Calculated properties

cubic magnesium nitrate [#205]
functional: PBE0
formation energy from the elements: -0.87 eV/atom
experiment: formation enthalpy = -188.72 kcal/mol (298 K)

orthorhombic BaMn3CuP3 [#65]
functional: r²SCAN
formation energy from the elements: -0.77 eV/atom

orthorhombic Sr2CdO3 [#62]
functional: r²SCAN
formation energy from the elements: -2.28 eV/atom

příbramite (copper antimony diselenide)
functional: r2SCAN+rVV10
formation energy from the elements: -0.25 eV/atom
experiment: formation enthalpy = -98.5 kJ/mol, or -0.255 eV/atom (298 K, EMF)

orthorhombic bismuth oxyfluoride [#62]
functional: r2SCAN+D4
formation energy from the elements: -1.98 eV/atom

monoclinic Cs2FeCrS4 [#5]
functional: r2SCAN+rVV10
formation energy from the elements: -1.16 eV/atom

La2MgRu3 [P63/mmc]
functional: r²SCAN
formation energy from the elements: -0.12 eV/atom

tetragonal Rb2ZrI6 [#128]
functional: r2SCAN+rVV10
formation energy from the elements: -1.40 eV/atom

cubic LiReMn2H6 [#225]
functional: r²SCAN
formation energy from the elements: -0.09 eV/atom

LiCdGaF6 [P-31c]
functional: r²SCAN
formation energy from the elements: -2.85 eV/atom

CsAg [F-43m]
functional: PBE
formation energy from the elements: 0.18 eV/atom

orthorhombic barium thioaluminate [#66]
functional: PBE
formation energy from the elements: -1.51 eV/atom